DFT results

Calculations on an O vacancy with two H inside, in amorphous InGaO (cation ratio In:Ga = 1:2) (mean over sites) with HSE06 + transition-state theory with r2SCAN prefactors (remark: a learned potential made the glass; not checked against measurements) yield a log10 of the lowest-barrier hop's rate per second (charge 0, H moves among the metals, at 100 °C) of 1.3, a log10 of the lowest-barrier hop's rate per second (charge 0, H moves among the metals, at 250 °C) of 4.7 and a log10 of the lowest-barrier hop's rate per second (charge 0, H moves among the metals, at 400 °C) of 6.6. Calculations on C at the asymmetric 86° grain boundary (8 -9 1 5)/(4 -3 -1 -15) in hcp Ru (lowest arrangement found, 3.86 solute atoms per nm²) with RPBE (remark: not checked against measurements; the solute changed the boundary's structure) yield a segregation energy from its most stable site in bulk Ru (negative if bound) (mean per solute atom) of -1.41 eV. With DFT-r2SCAN, we obtain for a Ga atom (bonded to 4 O; 3.66 Å from the defect) at an O vacancy (charge +2; the missing O was bonded to 1 In, 2 Ga and 1 Zn; nearest metals Ga at 2.1 Å, Ga at 2.2 Å, In at 2.5 Å, Zn at 2.8 Å and Ga at 3.7 Å) in low-density a-InGaZnO$_4$ (ρ = 5.53 g/cm³) (remark: such values missed their lab check; a learned potential made the glass; the sign means little, as η is near 1) a quadrupole coupling C_Q of ⁷¹Ga of -19.2 MHz and a field-gradient asymmetry η of 0.98. Calculations on SiClI adsorbed on Si-terminated MnP-type RhSi(011) (axes b < a < c) with rev-vdW-DF2 yield a net Bader charge on the adsorbate of 0.28 e, a work function change on adsorption (one adsorbate per 1.58 nm²) of -0.04 eV and a highest harmonic wavenumber of the adsorbate of 512 cm-1. With DFT-r2SCAN, we obtain for an O atom (bonded to 4 Zn; 3.47 Å from the defect) at an O vacancy (charge +2; the missing O was bonded to 4 Zn; nearest metals Zn at 2.0 Å, Zn at 2.4 Å, Zn at 2.4 Å, Zn at 2.5 Å and Zn at 3.2 Å) in a-In-Zn-O (cation ratio In:Zn = 1:5) (remark: such values missed their lab check; a learned potential made the glass; includes a lasting rearrangement of the glass) a quadrupole coupling C_Q of ¹⁷O of 1.83 MHz and a field-gradient asymmetry η of 0.88. Calculations on the antiphase boundary on (1 1 1) with displacement vector 1/2[1 -1 0] in L12 Al3Lu with DFT-r2SCAN (remark: not checked against measurements) yield an antiphase boundary energy of 0.671 J/m². With r2SCAN+rVV10, we obtain for initially clean Mo(110) after adsorption of 10.7 N atoms per nm² (0.84 nm² cell) (remark: a rebuilt layer, which a real surface needn't reach; from a provisional projection) a mean N-Mo ICOHP (added N bonded to 3 Mo) of -5.60 eV and a mean N-Mo bond order ICOBI (added N bonded to 3 Mo) of 0.84. Calculations on an O atom (bonded to 2 Ga and 1 Zn; to 1 In, 2 Ga and 1 Zn without the defect; 3.45 Å from the defect) at interstitial H (charge +1; as a hydroxyl; nearest metals Ga at 2.6 Å, Zn at 2.6 Å, Ga at 2.6 Å, Ga at 2.9 Å and Ga at 3.3 Å) in amorphous In-Ga-Zn-O (In:Ga:Zn = 2:3:1) with HSE06 on r2SCAN geometries (remark: such values missed their lab check; a learned potential made the glass) yield a quadrupole coupling C_Q of ¹⁷O of 5.33 MHz. With r2SCAN+rVV10, we obtain for polar orthorhombic (Pca21) HfO2 with Te on 12.5% of the cation sites (stress-free, one quasi-random Hf28Te4O64 cell, lowest unconstrained path found for polarization reversal in 32 formula units) a volume per cation site (at the transition state) of 33.92 Å³ and a computed band gap (at the transition state) of 3.46 eV. Calculations on $\mathrm{H_{i}}$ in Ag (silver) [Fm$\bar{3}$m, #225] (under 1 bar of H2, if no compound forms) with PBEsol on rescaled r2SCAN geometries yield a log10 of the solubility in H atoms per host atom (100 °C) of -7.5, a log10 of the solubility in H atoms per host atom (400 °C) of -5.4 and a log10 of the solubility in H atoms per host atom (800 °C) of -4.3. With scalar-relativistic ωB97M-V, we obtain for the isolated neutral N–Cu diatomic system (lowest electronic state found, relative to the separate atoms) (remark: not checked against measurements) an interaction energy (0.125 Å apart) of 9781.9 eV, an interaction energy (0.15 Å apart) of 7066.5 eV, an interaction energy (0.2 Å apart) of 4000.1 eV, an interaction energy (0.25 Å apart) of 2472.0 eV, an interaction energy (0.3 Å apart) of 1642.4 eV and an interaction energy (0.35 Å apart) of 1147.3 eV. Calculations on Si substituting for Co at the asymmetric 61.9° grain boundary (1 -5 5)/(-7 -1 1) (Σ17) in fluorite CoSi2 (lowest arrangement found, 1.98 antisite atoms per nm²) with LAK + Landauer transport (remark: the same calculation in r2SCAN missed its lab check on pure metals' clean boundaries; includes any change in the boundary's own structure; a lower structure may exist; may not be converged) yield a specific resistance added to the clean boundary's of -1.394 fΩ m². Calculations on vacancy-mediated migration of molybdenum in TiN (titanium nitride) [Fm$\bar{3}$m, #225] (on Ti's site, paired with a vacancy of Ti) with RPBE on r2SCAN geometries (remark: not checked against measurements) yield a solute-vacancy binding energy (positive if they attract) of 0.13 eV. Calculations on the EI fragmentation pathway PbS + e⁻ → Pb⁺ + S + 2e⁻ (gas phase) with r2SCAN-D4//ωB97X-D3(BJ) (remark: not checked against measurements) yield a thermochemical threshold energy at 0 K of 10.98 eV. Calculations on anatase TiO2 with 2 Al for Ti and 1 O vacancy in 8 formula units (lowest arrangement found, (101) film at -2% biaxial strain, space group P-1, the ideal anatase cell's axes) with DFT-PBEsol (remark: the same calculation in PBEsol on the r2SCAN+rVV10 structure missed its lab check; the anatase cell is partly reconstructed; functionals give different space groups; for one orientation of the dopants) yield an optical permittivity along a of 5.47, an optical permittivity along b of 5.54 and an optical permittivity along c of 5.60. Calculations on Pt on Mg's site in MgO [Fm-3m] with DD-RSH-CAM yield a distance from the Pt atom to its nearest neighbour, O (charge +2) of 2.00 Å, a displacement of the Pt atom from the lattice site (charge +2) of 0.01 Å, a distance from the Pt atom to its nearest neighbour, O (charge +1) of 2.05 Å, a displacement of the Pt atom from the lattice site (charge +1) of 0.00 Å, a distance from the Pt atom to its nearest neighbour, O (charge 0) of 2.22 Å and a displacement of the Pt atom from the lattice site (charge 0) of 0.00 Å.